DFT results

According to transition-state theory on r²SCAN+rVV10 (no better than guessing on published processes), the initial uptake of MoCl5 after the inhibitor butanoic acid (100 Pa; a layer with a one-molecule gap in each cell wherever it stays) on uncovered Mo(110) vs. NH2/NH-terminated amorphous Si3N4 (4.3 and 4.3 per nm² respectively) (precursor gas at 10 Pa) (remark: this method missed its lab check on sticking probabilities; first steps on ideal surfaces, not a film's selectivity; one patch of a glass that a learned potential made; the slab has a lower form; this approach missed its lab check on selectivity; uptake on Si3N4 is rough) has a log10 of the uptake rate ratio of Mo(110) to Si3N4 at 250 °C of 9.9.